First-principles data

Calculations on Be on Ti's site in Pb2ZrTiO6 (R3m) with DFT-r2SCAN (remark: this charge state isn't settled) yield a QTAIM charge of the Be atom with the defect in the -2 charge state of 1.76 e.

Calculations on Be on Si's site in ZrSiO4 (I41/amd) with DFT-r2SCAN (remark: this charge state isn't settled) yield a QTAIM charge of the Be atom with the defect in the +1 charge state of 1.75 e.

With DFT-r2SCAN, we obtain for Be incorporated on the Ga sublattice in zincblende GaP a QTAIM charge of the Be atom with the defect in the -1 charge state of 1.61 e.